DFT results

P-gold monobromide, two-dimensional (2D) nanosheet, 1 layer by rev-vdW-DF2 => VBM depth below vacuum 5.5 eV
In2BPSb2 (space group P3m1), (11-20) surface, 8.4 Å film by DFT (PBE) => electron affinity (EA) 4.2 eV
rubidium bromide (space group Pm$\bar{3}$m, no. 221), (110) slab, 5.6 Å film by HSE06@PBE => VBM depth below vacuum 6.1 eV
HfNbTi2O8 (space group Cmm2) by vdW-DF-C09 => max. atomic spin moment m$_s$ 0.220 Bohr magnetons
Pb$_4$SnS$_5$ (space group Immm, no. 71) by DFT (r2SCAN) => a 4.202 Å, b lattice parameter 5.947 Å, length of lattice vector c 21.02 Å, D$_{calc}$ 7.006 g/cc, mean NN distance 2.955 Å, closest atom–atom distance 2.921 Å
SnHfO$_4$ (space group Cmmm, no. 65), (100) slab, 13.5 Å film by DFT (r2SCAN) => VBM depth below vacuum 7.8 eV
SnSi5C2 (space group Cm) by DFT (r2SCAN) => theoretical VBM–CBM gap 0.0 eV
CaAl$_2$PbSi (space group P3m1, no. 156) by PET-OMAD-S (machine-learned potential) => modulus of rigidity (Hill average) 16.14 GPa, aggregate Young's modulus Y (VRH) 43.58 GPa, elastic stiffness coefficient c$_{11}$ 78.50 GPa, elastic stiffness coefficient c$_{12}$ 45.05 GPa, elastic stiffness coefficient c$_{13}$ 32.47 GPa, elastic stiffness coefficient c$_{33}$ 64.63 GPa